Simulation summary

| compound | space group | case | theory | remark | result |
|---|---|---|---|---|---|
| ZrTa2C3 | C2/c | (010) surface, 9.6 Å film | r2SCAN+rVV10+SOC | - | work function 3.34 eV |
| Pt2AuZn7 | #156 | Ni on the Pt site (8-fold site), substitution level 1/6 | DFT-LDA | - | electronic DOS in a window of about ±0.4 eV centered on the Fermi energy 0.310 states/eV per atom |
| niobium diphosphide | #12 | (110) surface plane, 9.0 Å thick | HSE | doubtful: it includes the strain energy of another functional's geometry | surface energy per unit area 1.75 J/m^2 |
| In8Sn | #139 | (110) surface plane, 20.4 Å thick | PET-OMAD-S (machine-learned potential) | - | surface energy per unit area 0.42 J/m^2 |
| Ag3Cu7 | #123 | - | HSE12s | - | calculated band gap 0.00 eV |
| Ir7Rh | #225 | neutral Ir-site vacancy (next to 12 Ir), 32-atom host supercell, Rh-rich regime | r2SCAN+SOC | doubtful | formation enthalpy 1.65 eV |
| TiMnO4 | P2/c | (001) surface, 4.9 Å film | DFT-LDA | not the ground state | E_vac − E_VBM 6.57 eV |
| RbCdCrCl6 | P312 | - | vdW-DF-C09 | - | calculated largest gap near E_F 1.824 eV; calculated ε(lowest unoccupied) − ε(highest occupied) 1.824 eV |